Simulation summary

When perovskite (SrTiO3)_8 containing 1 Sr-site Ca and 1 Ti-site Zr (one special quasirandom structure, stress-free, space group P1) is calculated with r²SCAN+rVV10 (remark: not checked against measurements), the average Zr bond length is 2.062 Å, the minimum first-shell bond length R_min of Zr is 2.039 Å, the Zr-site ECoN is 6, the maximum Zr displacement from the ideal position is 0.05 Å and the maximum O displacement from the ideal position is 0.46 Å.